LDA run on SrTiNiAs2 (space group I-4m2, #119) finished: V/N = 18.9 A^3/atom
MACE-MPA-0 (machine-learned potential) run on Hf2Zr2TiO10 (space group R3m, #160) (remark: without LO-TO splitting) finished: highest phonon wavenumber at q = 0 (without LO–TO splitting) = 656 cm⁻¹
HSE06 run on Cu3InSb2 (space group Cmcm, #63) finished: DOS within ~0.4 eV of EF = 0.293 states/eV per atom
SCAN+rVV10 run on C14H24N2NiO15P4 (space group C2/c, #15), +2% equibiaxial strain in (001) finished: net magnetic moment μ = 0.03 μ_B/atom